{"formula": "Si(OH)3-SiH3 + HF2⁻ + NH4⁺ (aqueous Si–Si cleavage, Si cluster model)", "case": "associative mechanism, 3 additional explicit waters, preformed etchant complex at 1 mol/L", "xc": "ωB97M-V/C-PCM//B3LYP-D4", "remark": "this method missed its lab check; the change with temperature is unreliable", "lg(k/s⁻¹) per bond from Eyring theory at 80 °C and c(preassociated etchant) = 1 mol/L": -1.0}
{"formula": "ZrF3-NHZr(OH)3 + HF2⁻ reaction in water (Zr–N cleavage, cluster model of an oxidized Zr nitride surface)", "case": "plus 3 explicit H2O, etchant conc. 1 M, route beginning with attachment of the incoming group to the metal", "xc": "r²SCAN-D4/SMD//B3LYP-D4", "remark": "this method missed its lab check; the change with temperature is unreliable; another path, with a much lower barrier, may be taken instead; the metal has fewer neighbors than in many solids, so may react far more easily than its film; the metal may hold too few waters; ωB97M-V's barriers on metals are below measured ones; forms with a further bridge, which can be much lower, were left out", "log10 of the per-bond transition state theory rate in s⁻¹ at 80 °C in 1 M etchant": 1.5}
{"formula": "the aqueous cleavage of the Si-N bond of Si(NH2)3-NH2 (a cluster model of silicon nitride) by F⁻", "case": "3 further explicit waters, etchant at 1 mol/L, associative path", "xc": "ωB97M-V/C-PCM//B3LYP-D4", "remark": "this method missed its lab check; the change with temperature is unreliable; ωB97M-V's Si-N barriers are far below those from measured etch rates", "log10 of the per-bond transition state theory rate in s⁻¹ at 80 °C in 1 M etchant": -0.2}
{"formula": "aqueous cleavage of the Si-O bond of Si(OH)3-OCH3 (a cluster model of deposited SiO2) by acid hydrolysis with H3O⁺", "case": "3 added explicit waters, c(etchant) = 1 mol/L, along the associative path", "xc": "r²SCAN-D4/SMD//B3LYP-D4", "remark": "this method missed its lab check; the change with temperature is unreliable; probably too high, as the hydronium must stay beside the bond", "log10 of the per-bond transition state theory rate in s⁻¹ at 80 °C in 1 M etchant": 2.2, "log10 of the per-bond transition state theory rate in s⁻¹ at 160 °C in 1 M etchant": 2.2}